Computed values

We ran r²SCAN+D3(BJ) on a freestanding sheet of ZrPtS$_{2}$Se$_{2}$ (space group Pm, monoclinic) (2 layers thick) and found that its mean distance to the closest neighbouring atom is 2.468 Å, its height difference Δz between the highest and lowest atoms is 9.177 Å and its mean interlayer distance is 5.974 Å.
When a neutral manganese-site vacancy (next to 4 Co and 4 Fe) in Fe$_{2}$CoMn$_{2}$ (space group I4mm, tetragonal) (25-atom host supercell, chemical potentials taken from the elemental phases) is calculated with MACE-MPA-0 (machine-learned potential), the defect formation enthalpy ΔH$_{f}$ is 1.85 eV.